DFT results

Within RPBE//rev-vdW-DF2, the reaction CH3* → CH2* + H* on Si-terminated TaSi2(10-12) precovered with 7.9 CH3 per nm² (surface cell area 1.53 nm²) (remark: the layer has a lower arrangement that the search missed; the surface itself rearranges; the layer rearranges into a higher form than its reference, and a lower one may exist) is found to have a transition-state destabilization relative to the clean surface, both energies referenced to the gas (positive = less stable) of 0.92 eV.
the reaction Ru(tmm)(CO)3* → Ru(CH2C(CH)CH2)(CO)3* + H* on Al-terminated RuAl(100) precovered with 14.9 Al per nm² (1.61 nm² cell, tmm: trimethylenemethane) was studied in optB88-vdW//rev-vdW-DF2 (remark: the same calculation in rev-vdW-DF2 missed its lab check on clean surfaces' barriers; the surface itself rearranges; the layer is metastable; a lower path, on which other bonds change too, may exist; it binds differently on the clean surface), where its transition-state destabilization relative to the clean surface, both energies referenced to the gas (positive = less stable) equals 0.07 eV.
Within RPBE//rev-vdW-DF2, the reaction CH3CH2OH* → CH3CHOH* + H* on Mo(110) precovered with 4.5 N(CH3)2 per nm² (1.12 nm² cell) (remark: the layer rearranges into a higher form than its reference, and a lower one may exist; it binds differently on the clean surface) is found to have a transition-state destabilization relative to the clean surface, both energies referenced to the gas (positive = less stable) of 1.14 eV.
the reaction Si2Cl6* → 2 SiCl3* on Si-terminated CoSi2(111) precovered with 0.7 iPr-dad per nm² (1.49 nm² cell, iPr-dad: 1,4-diisopropyl-1,4-diazabutadiene) was studied in optB88-vdW//rev-vdW-DF2 (remark: the same calculation in rev-vdW-DF2 missed its lab check on clean surfaces' barriers; only an estimate, as no saddle converged; the clean surface's cell may differ in width; the clean surface's value is doubtful), where its transition-state destabilization relative to the clean surface, both energies referenced to the gas (positive = less stable) equals -0.67 eV.
Within rev-vdW-DF2, SiH3N(CH3)2* dissociation into SiH2N(CH3)2* and H* on Si-terminated Mo3Si(110) with 14.8 preadsorbed F atoms per nm² (surface cell area 1.35 nm²) (remark: this method missed its lab check on clean surfaces' barriers; the surface itself rearranges; counts from the reactant's rearranged layer; the top may be too high, as its layer is in a higher form than the reactant's; may include a further rebuilding of the surface; the saddle is mainly another motion than the bond's breaking; it binds differently on the clean surface) is found to have a transition-state destabilization relative to the clean surface, both energies referenced to the gas (positive = less stable) of 2.35 eV.
SiH3N(CH3)2* → SiH2N(CH3)2* + H* on Ni/Si-terminated NiSi(111) with 1.9 Me-amd per nm² (1.54 nm² cell, Me-amd: N,N'-dimethylacetamidinate) was studied in rev-vdW-DF2 (remark: this method missed its lab check on clean surfaces' barriers; the layer rearranges into a higher form than its reference, and a lower one may exist; the search may have missed a lower arrangement of the layer; it binds differently on the clean surface; the clean surface's cell may differ in width; the clean surface's value is doubtful), where its transition-state destabilization relative to the clean surface, both energies referenced to the gas (positive = less stable) equals 0.50 eV.
Within optB88-vdW//rev-vdW-DF2, the reaction SiH3CH3* → CH3* + SiH3* on Si-terminated C54-TiSi2(111) precovered with 10.3 Cl per nm² (1.36 nm² cell) (remark: the same calculation in rev-vdW-DF2 missed its lab check on clean surfaces' barriers; the layer has a lower arrangement that the search missed; the barrier may be too high, as the path starts above the reactants' lowest state; the surface itself rearranges; counts from the reactant's rearranged layer; the top may be too high, as its layer is in a higher form than the reactant's; may include a further rebuilding of the surface; it binds differently on the clean surface) is found to have a transition-state destabilization relative to the clean surface, both energies referenced to the gas (positive = less stable) of 2.23 eV.
the (CH3)2NNH2* → CH3N(CH2)NH2* + H* step on an Ru(0001) slab with 3.1 Me-amd per nm² already adsorbed (1.59 nm² cell, Me-amd: N,N'-dimethylacetamidinate) was studied in rev-vdW-DF2 (remark: this method missed its lab check on clean surfaces' barriers; the clean surface's cell may differ in width), where its transition-state destabilization relative to the clean surface, both energies referenced to the gas (positive = less stable) equals 1.47 eV.
the N2O* → NO* + N* step on an Ir(111) slab with 2.5 Me-amd per nm² already adsorbed (1.61 nm² cell, Me-amd: N,N'-dimethylacetamidinate) was studied in RPBE//rev-vdW-DF2 (remark: the barrier may be too high, as the path starts above the reactants' lowest state; the clean surface's cell may differ in width), where its transition-state destabilization relative to the clean surface, both energies referenced to the gas (positive = less stable) equals 0.06 eV.
Within rev-vdW-DF2, the reaction SiH3N(CH3)2* → N(CH3)2* + SiH3* on Si-terminated tetragonal WSi2(112) precovered with 9.6 CO per nm² (1.24 nm² cell) (remark: this method missed its lab check on clean surfaces' barriers; the layer has a lower arrangement that the search missed; the surface itself rearranges; counts from the reactant's rearranged layer; the top may be too high, as its layer is in a higher form than the reactant's; the search may have missed a lower arrangement of the layer; may include a further rebuilding of the surface; the layer is metastable; it binds differently on the clean surface) is found to have a transition-state destabilization relative to the clean surface, both energies referenced to the gas (positive = less stable) of 1.44 eV.
Within rev-vdW-DF2, N(CH3)2* dissociation into CH3NCH2* and H* on Si-terminated NbSi2(10-12) with 5.9 preadsorbed N atoms per nm² (surface cell area 1.53 nm²) (remark: this method missed its lab check on clean surfaces' barriers; the layer has a lower arrangement that the search missed; the surface itself rearranges; the barrier may be too low, as DFT didn't follow the whole path) is found to have a transition-state destabilization relative to the clean surface, both energies referenced to the gas (positive = less stable) of -0.03 eV.
Within RPBE//rev-vdW-DF2, H elimination from adsorbed CNH to adsorbed CN on Si-terminated IrSi(011) (lattice axes b < a < c) carrying 15.3 preadsorbed Si/nm² (surface cell area 1.57 nm²) (remark: the barrier may be far too high, as the path may not begin at the reactant's lowest pose; the layer is metastable) is found to have a transition-state destabilization relative to the clean surface, both energies referenced to the gas (positive = less stable) of -0.29 eV.
Within RPBE//rev-vdW-DF2, the reaction Rh(Me-amd)(CO)2* + O* → Rh(CO)2* + CH3NC(CH3)(O)NCH3* on Rh(111) precovered with 10.2 O per nm² (1.57 nm² cell, Me-amd: N,N'-dimethylacetamidinate) (remark: the barrier may be too high, as the path starts above the reactants' lowest state; DFT didn't follow the whole path; the clean surface's cell may differ in width; the clean surface's value is doubtful) is found to have a transition-state destabilization relative to the clean surface, both energies referenced to the gas (positive = less stable) of 5.91 eV.
the reaction Co(iPr-dad)2* → Co(CH3CH(CH3)NCHCNCH(CH3)CH3)(iPr-dad)* + H* on Co/Si-terminated CoSi(100) precovered with 5.1 Cl per nm² (1.56 nm² cell, iPr-dad: 1,4-diisopropyl-1,4-diazabutadiene) was studied in rev-vdW-DF2 (remark: this method missed its lab check on clean surfaces' barriers; the barrier may be far too high, as the path may not begin at the reactant's lowest pose; it binds differently on the clean surface), where its transition-state destabilization relative to the clean surface, both energies referenced to the gas (positive = less stable) equals 0.21 eV.
Within RPBE//rev-vdW-DF2, the reaction SiH2I2* → SiH2I* + I* on Si-terminated tetragonal MoSi2(112) precovered with 1.8 C6H6 per nm² (1.65 nm² cell) (remark: the clean surface's cell may differ in width) is found to have a transition-state destabilization relative to the clean surface, both energies referenced to the gas (positive = less stable) of 0.29 eV.
the dissociation SiH2Cl2* → SiHCl2* + H* on the Ni-terminated δ-Ni2Si(100) surface (axis setting b < a < c) precovered with 22.9 Ni atoms per nm² (surface cell area 1.05 nm²) was studied in r2SCAN+rVV10//rev-vdW-DF2 (remark: the same calculation in rev-vdW-DF2 missed its lab check on clean surfaces' barriers; may include the slab's own magnetism; the saddle is mainly another motion than the bond's breaking; it binds differently on the clean surface), where its transition-state destabilization relative to the clean surface, both energies referenced to the gas (positive = less stable) equals 1.02 eV.
Within rev-vdW-DF2, AlCl3* dissociating to AlCl2* + Cl* on Al/Ni-terminated NiAl(110) at 2.4 acac/nm² (1.64 nm² cell, acac: acetylacetonate) (remark: this method missed its lab check on clean surfaces' barriers; the saddle has no imaginary mode on a rigid slab; the clean surface's cell may differ in width) is found to have a transition-state destabilization relative to the clean surface, both energies referenced to the gas (positive = less stable) of -0.22 eV.
the reaction Si3H8* → SiH3SiH2* + SiH3* on Si-terminated PtSi(011) (axes b < a < c) precovered with 3.8 CH2CHCH2 per nm² (1.58 nm² cell) was studied in rev-vdW-DF2 (remark: this method missed its lab check on clean surfaces' barriers; the layer rearranges into a higher form than its reference, and a lower one may exist; a lower path, on which other bonds change too, may exist; the clean surface was searched harder than the layer), where its transition-state destabilization relative to the clean surface, both energies referenced to the gas (positive = less stable) equals 1.65 eV.
the reaction Al(CH3CH(CH2)CH3)3* → Al(CH3CH(CH2)CH3)2* + CH3CH(CH2)CH3* on Al/Sc-terminated Al3Sc(111) precovered with 2.5 (Cp) per nm² (surface cell area 2.03 nm²) was studied in optB88-vdW//rev-vdW-DF2 (remark: the same calculation in rev-vdW-DF2 missed its lab check on clean surfaces' barriers; the surface itself rearranges; it binds differently on the clean surface), where its transition-state destabilization relative to the clean surface, both energies referenced to the gas (positive = less stable) equals 0.88 eV.
Si2Cl6* → SiCl2SiCl3* + Cl* on Si-terminated NiSi2(111) with 15.6 Si/nm² preadsorbed (surface cell area 1.15 nm²) was studied in optB88-vdW//rev-vdW-DF2 (remark: the same calculation in rev-vdW-DF2 missed its lab check on clean surfaces' barriers; it binds differently on the clean surface), where its transition-state destabilization relative to the clean surface, both energies referenced to the gas (positive = less stable) equals 0.01 eV.